At the transition-state theory on HSE06-D3(BJ)//r²SCAN+rVV10 level, the reaction O-[C10H23Si]* + MoO2Cl2 → O-MoOCl2(O[C10H23Si])* at a full inhibitor layer of (dimethylamino)dimethyl(octyl)silane (bound by SiMe2(nOct)(NMe2) + H* → SiC10H23* + C2H7N; 2.8 per nm²), less one molecule per cell, on OH-terminated amorphous SiO2 (4.1 OH nm⁻²) (1.45 nm² periodic slab, gas held at 10 Pa) (remark: not checked against measurements; one patch of a glass that a learned potential made; the product can fall back, so it assumes a further step that takes 1 s; the reference layer relaxed to a lower form; the slab has a lower form; with estimated vibrations) shows a log10 of the site-normalised net rate (s⁻¹) at 250 °C, parallel reactions not considered of -12.2, a log10 of the site-normalised net rate (s⁻¹) at 400 °C, parallel reactions not considered of -11.5 and a log10 of the site-normalised net rate (s⁻¹) at 550 °C, parallel reactions not considered of -12.0.
According to transition-state theory on r²SCAN+rVV10, the reaction N-H* + MoCl5 → N-MoCl4* + HCl on aminated monoclinic HfO2(001), with 3.8 bridging NH2 and 3.8 bridging OH per nm² (1.06 nm² cell, gas at 10 Pa) (remark: this method missed its lab check on sticking probabilities; other bonds change too; the adsorbed molecule has a nearly broken bond; the slab has a lower form; with estimated vibrations) has a log10 of the site-normalised net rate (s⁻¹) at 150 °C, parallel reactions not considered of 1.9, a log10 of the site-normalised net rate (s⁻¹) at 250 °C, parallel reactions not considered of 3.9, a log10 of the site-normalised net rate (s⁻¹) at 350 °C, parallel reactions not considered of 4.1 and a log10 of the site-normalised net rate (s⁻¹) at 450 °C, parallel reactions not considered of 4.0.
At the transition-state theory on optB88-vdW//r²SCAN+rVV10 level, the reaction Ru(tmm)(CO)3 → Ru(tmm)(CO)3* (between the inhibitors; Ru(tmm)(CO)3 = tricarbonyl(trimethylenemethane)ruthenium) at a full inhibitor layer of FC6H4NH2 (bound by FC6H4NH2 → C6H5NF* + ½ H2; 2.5 per nm²), less one molecule per cell, on clean Ru(0001) (1.57 nm² periodic slab, gas held at 10 Pa) (remark: not checked against measurements; from a constrained structure, not a true saddle; the top may be a constrained point on the way into the layer; with estimated vibrations) shows a log10 of the site-normalised net rate (s⁻¹) at 150 °C, parallel reactions not considered of -2.0, a log10 of the site-normalised net rate (s⁻¹) at 250 °C, parallel reactions not considered of -2.0 and a log10 of the site-normalised net rate (s⁻¹) at 350 °C, parallel reactions not considered of -2.1.
At the transition-state theory on r²SCAN+rVV10 level, the reaction HfCp2Me2 → Hf(C5H5)2Me* + Me* (HfCp2Me2 = bis(cyclopentadienyl)dimethylhafnium) at a full inhibitor layer of butanethiol (bound by BuSH → C4H9S* + ½ H2; 6.1 per nm²), less one molecule per cell, on clean W(110) (1.48 nm² periodic slab, gas held at 10 Pa) (remark: not checked against measurements; from a constrained structure, not a true saddle; the final products' energy is unknown; the reference layer relaxed to a lower form; with estimated vibrations) shows a log10 of the site-normalised net rate (s⁻¹) at 150 °C, parallel reactions not considered of -49.2, a log10 of the site-normalised net rate (s⁻¹) at 250 °C, parallel reactions not considered of -40.6 and a log10 of the site-normalised net rate (s⁻¹) at 350 °C, parallel reactions not considered of -34.7.
According to transition-state theory on r²SCAN+rVV10, the reaction [C4H9S]* + ZrCl4 → Cl* + [C4H9S]ZrCl3 at a full inhibitor layer of butanethiol (bound by BuSH → C4H9S* + ½ H2; 5.6 per nm²) on bare TiN(100) (1.78 nm² cell, gas at 10 Pa) (remark: not checked against measurements; from a constrained structure, not a true saddle; in the adsorbed product the ligand only bridges to the surface; other bonds change too; the reference layer relaxed to a lower form; the top may be a constrained point on the way into the layer; with estimated vibrations) has a log10 of the site-normalised net rate (s⁻¹) at 150 °C, parallel reactions not considered of -29.5, a log10 of the site-normalised net rate (s⁻¹) at 250 °C, parallel reactions not considered of -24.1 and a log10 of the site-normalised net rate (s⁻¹) at 350 °C, parallel reactions not considered of -20.4.